Computed values

With DFT (PBEsol), we obtain for the band of the scissor of OH2 bonded to La (one mode per cell) at the reacting site after the step La-O-H* + Hf(NMe2)4 → La-O-Hf(NMe2)3* + HNMe2 (earlier: LaCp3 binds at O-H and loses Cp as CpH, then H2O replaces the grafted group's Cp with OH, releasing CpH (twice)) on α-cristobalite SiO2(101) with 4.9 single silanols per nm² (1.6 nm² cell) (remark: not checked against measurements; another conformer than in r2SCAN+rVV10; other bonds also changed, which the equation doesn't show; the product may have lower forms; rough, from few k-points) an integrated IR absorption intensity per cell, summed over both in-plane polarisations of 86 km/mol.